Calculated properties

1. benzotriazole adsorbed on bare CoSi2(111), ending in a Si-Co-Si trilayer, coverage 0.91 per nm², intact: r²SCAN+rVV10 q_ads (Bader, net) -0.33 e, change in work function on adsorption (ΔΦ) -1.89 eV
2. adsorbed cyclo[CH(SiCl2)CHCHCHCH] on the Ru/Si-terminated CsCl-type RuSi(110) surface: rev-vdW-DF2 total net Bader charge summed over the adsorbate atoms -0.28 e, ΔΦ upon adsorption (1 adsorbate per 0.97 nm²) -0.42 eV, upper end of the adsorbate's harmonic vibrational spectrum 3110 cm^-1
3. tricarbonyl(1,3-cyclohexadiene)ruthenium adsorbed on hydroxylated monoclinic ZrO2(-111), with 4.5 bridging OH per nm², coverage 0.75 per nm², intact: r²SCAN+rVV10 q_ads (Bader, net) -0.02 e, adsorption-induced vacuum level shift -0.38 eV
4. c-CCH(O)CHCHCHCH/Rh(211): rev-vdW-DF2 total net Bader charge summed over the adsorbate atoms -0.73 e, ΔΦ upon adsorption (1 adsorbate per 1.07 nm²) -0.67 eV, upper end of the adsorbate's harmonic vibrational spectrum 3061 cm^-1
5. CH3CH(CH3)OH adsorbate on molybdenum (110) with ethylbenzene preadsorbed at an areal density of 1.7 nm⁻², 1.75 nm² cell, PhEt: ethylbenzene: rev-vdW-DF2 (remark: the search may have missed a lower arrangement of the layer) total net Bader charge summed over the adsorbate atoms -0.10 e, ΔΦ_ads -0.21 eV, upper end of the adsorbate's harmonic vibrational spectrum 3213 cm^-1
6. aniline adsorbed on bare β-Ga2O3(010), coverage 0.73 per nm², intact: r²SCAN+rVV10 (remark: the surface is metastable, as it has a lower form) q_ads (Bader, net) 0.21 e, adsorption-induced vacuum level shift -1.21 eV
7. SiMe4 adsorbed on Si(100)-(2×1), with one Cl on each dimer atom, coverage 0.85 per nm², intact: r²SCAN+rVV10 q_ads (Bader, net) 0.00 e, adsorption-induced vacuum level shift -0.01 eV
8. atomic H adsorbed on hydroxylated bixbyite Y2O3(111), with 3.1 bridging OH per nm², coverage 0.52 per nm²: r²SCAN+rVV10 q_ads (Bader, net) 0.55 e, adsorption-induced vacuum level shift 0.51 eV, magnitude of the net Hirshfeld spin moment on the adsorbate 0.03 μB
9. NH3 adsorbed on AlN(10-10), with one NH2 on each top Al and one H on each top N, coverage 1.08 per nm², intact: r²SCAN+rVV10 q_ads (Bader, net) -0.01 e, adsorption-induced vacuum level shift -0.14 eV
10. adsorbed Ta(NH2)Cl on ε-TaN(10-11) (N termination): rev-vdW-DF2 total net Bader charge summed over the adsorbate atoms 0.48 e, ΔΦ upon adsorption (1 adsorbate per 1.12 nm²) 0.13 eV, upper end of the adsorbate's harmonic vibrational spectrum 3412 cm^-1
11. SiH3SiH on Si-terminated TaSi2(10-12): rev-vdW-DF2 total net Bader charge summed over the adsorbate atoms -0.68 e, ΔΦ upon adsorption (1 adsorbate per 1.53 nm²) -0.25 eV, upper end of the adsorbate's harmonic vibrational spectrum 2133 cm^-1
12. atomic H adsorbed on hydroxylated α-Al2O3(0001), with 15.3 bridging OH per nm², coverage 0.73 per nm²: r²SCAN+rVV10 q_ads (Bader, net) -0.06 e, adsorption-induced vacuum level shift 0.17 eV, magnitude of the net Hirshfeld spin moment on the adsorbate 0.73 μB
13. MoCl2 adsorbed on tetragonal MoSi2(110) with mixed Mo/Si termination: rev-vdW-DF2 total net Bader charge summed over the adsorbate atoms -0.69 e, ΔΦ upon adsorption (1 adsorbate per 1.25 nm²) 0.09 eV, upper end of the adsorbate's harmonic vibrational spectrum 335 cm^-1
14. PH on Al-terminated RuAl(100): rev-vdW-DF2 total net Bader charge summed over the adsorbate atoms -1.35 e, ΔΦ upon adsorption (1 adsorbate per 1.07 nm²) 0.37 eV, upper end of the adsorbate's harmonic vibrational spectrum 1655 cm^-1
15. tricarbonyl(1,3-cyclohexadiene)ruthenium adsorbed on bare α-MoO3(010), coverage 0.77 per nm², intact: r²SCAN+rVV10 (remark: the gap nearly closes, so it's sensitive to the cell and method) q_ads (Bader, net) 0.19 e, adsorption-induced vacuum level shift -0.78 eV
16. O3 adsorbed on Si0.5Ge0.5(100)-(2×1), with one Cl on each dimer atom, coverage 0.82 per nm², intact: r²SCAN+rVV10 (remark: one random arrangement of the alloy; at best metastable, as a reacted form is lower in r2SCAN+rVV10; a bond of the surface opens) q_ads (Bader, net) -1.62 e, adsorption-induced vacuum level shift 0.32 eV